Calculations on OH adsorbed on Mo(110) precovered with 2.3 (Cp) per nm² (1.75 nm² cell) with optB88-vdW//rev-vdW-DF2 (remark: the same calculation in rev-vdW-DF2 missed its lab check on clean surfaces) yield an E_f (vs. H2O(g), H2(g)) of -1.36 eV.
With optB88-vdW//rev-vdW-DF2, we obtain for Mo/N-terminated β-Mo2N(001) with adsorbed MoO(H2O)(NH) (remark: the same calculation in rev-vdW-DF2 missed its lab check) a ΔE_form (ref. Mo(s), NH3(g), H2O(g), H2(g)) of -2.38 eV.
With r2SCAN+rVV10//rev-vdW-DF2, we obtain for dmpd adsorbed on Ru(0001) (dmpd: 2,4-dimethylpentadienyl) (remark: the same calculation in rev-vdW-DF2 missed its lab check) an E_f (vs. CH4(g), H2(g)) of 4.30 eV.
Calculations on interstitial O in amorphous In-Ga-O with an In/Ga atomic ratio of 1/1 (peroxide configuration when the defect charge is 0, one O coordinated by Ga (1.90 Å) and two In (2.18, 2.53 Å), the other by two In (2.13, 2.43 Å), Fermi energy at the conduction band edge, relative to ½O2) with HSE (remark: a learned potential made the glass; not checked against measurements, and a related check on crystals missed; one site in one model) yield a defect formation energy, q = 0 of 1.14 eV and a defect formation energy, q = -2 of -0.76 eV.
Calculations on Rh(CH2CHCH2)2(CH2CCH2)/RhSi(011) (MnP-type, Si-terminated, axes b < a < c) with rev-vdW-DF2 (remark: this method missed its lab check) yield an E_f [reference phases: Rh(s), CH4(g), H2(g)] of 8.21 eV.
Calculations on nitrogen substituting for oxygen in amorphous InGaZnO4 (for EF at the conduction band minimum and ½N2 and ½O2 reservoirs, at the oxygen site formerly bound to gallium at 1.85 and 1.86 Å and zinc at 2.11 Å) with HSE06 (relaxed in HSE06) (remark: a learned potential made the glass; not checked against measurements, and a related check on crystals missed; one site in one model) yield a defect formation energy, q = 0 of 4.55 eV and a defect formation energy, q = -1 of 3.65 eV.
With r2SCAN+rVV10//rev-vdW-DF2, we obtain for Ir(CH3C(O)CC(CH3)O)(cod) adsorbed on Ir(111) (cod: 1,5-cyclooctadiene) (remark: the same calculation in rev-vdW-DF2 missed its lab check) a ΔE_form (ref. Ir(s), CH4(g), H2O(g), H2(g)) of 12.17 eV.
Calculations on interstitial O in non-crystalline In2O3 (at a site where it rests at charge 0 as a peroxide ion, with O bonded to In at 2.13 Å, In at 2.32 Å, and O bonded to In at 2.18 Å, In at 2.20 Å, In at 2.47 Å, Fermi level at the conduction band minimum, against ½O2) with DD-PBE0 (remark: a learned potential made the glass; not checked against measurements, and a related check on crystals missed; one site in one model) yield a defect formation energy, q = 0 of 1.19 eV and a defect formation energy, q = -2 of -1.30 eV.
With optB88-vdW//rev-vdW-DF2, we obtain for CH2CH on Si-terminated C54-TiSi2(111) (remark: the same calculation in rev-vdW-DF2 missed its lab check) an E_f (vs. CH4(g), H2(g)) of 1.77 eV.
With rev-vdW-DF2, we obtain for CH3CHC(ads) on Mo5Si3(110) with Si termination (remark: this method missed its lab check) an E_f (vs. CH4(g), H2(g)) of 2.37 eV.
With optB88-vdW//rev-vdW-DF2, we obtain for Rh(CH3)Cl2_ads on rhodium (111) (remark: the same calculation in rev-vdW-DF2 missed its lab check) a ΔE_form (ref. Rh(s), CH4(g), HCl(g), H2(g)) of -0.84 eV.
Calculations on CHCCC on Al-terminated θ-CuAl2(001) with rev-vdW-DF2 (remark: this method missed its lab check) yield an E_f (vs. CH4(g), H2(g)) of 6.11 eV.
Calculations on Co(CH3C(O)CHC(CH2)O)(acac) adsorbed on Al/Co-terminated CoAl(110) (acac: acetylacetonate) with r2SCAN+rVV10//rev-vdW-DF2 (remark: the same calculation in rev-vdW-DF2 missed its lab check; the program warned about an electronic state; the slab's lower magnetic state isn't used) yield a ΔE_form (ref. Co(s), CH4(g), H2O(g), H2(g)) of 9.68 eV.
Calculations on amorphous In-Ga-O (In:Ga = 1:2) containing one interstitial N2 molecule (vs. gas-phase N2, Fermi level set to the CB edge, site by a void, relaxed structure for q = 0: N2 molecule, r(N–In) = 2.62 Å at one end, no N–metal bond at the other) with HISS (remark: a learned potential made the glass; not checked against measurements; without dispersion; one site in one model) yield a defect formation energy, q = 0 of 1.99 eV.
Calculations on Al(C2H5)Cl(ads) on Al3Ti(110) with Al termination with r2SCAN+rVV10//rev-vdW-DF2 (remark: the same calculation in rev-vdW-DF2 missed its lab check) yield a ΔE_form (ref. Al(s), CH4(g), HCl(g), H2(g)) of -0.90 eV.
With optB88-vdW//rev-vdW-DF2, we obtain for Ni(PF3)3 adsorbed on the (010) surface of NiSi with mixed Ni/Si termination (lattice parameters b < a < c) (remark: the same calculation in rev-vdW-DF2 missed its lab check; the surface itself rearranges) a ΔE_form (ref. Ni(s), HF(g), PH3(g), H2(g)) of -7.47 eV.